Formula	Case	Method	Remark	O 1s BE (vs. E_vac of the adsorbate-free surface, one-point calibration to experiment) [eV]	O 1s binding energy shift relative to the substrate peak [eV]
a-SiO2 with OH coverage of 4.1 nm⁻²	O atom (in C8H20HfO4; bonded to C and Hf, and to Si of the surface) of reacted Hf(OEt)4 (split into C6H15HfO3 (on O) and C2H5O (on Si)), coverage 0.34 × 10¹⁴ cm⁻²	PBEsol ΔSCF on r2SCAN+rVV10 geometries	its lab check passed, but had no case like this; one small patch, and a learned potential made the glass; the surface is metastable, as it has a lower form; other products may be lower	538.35	0.19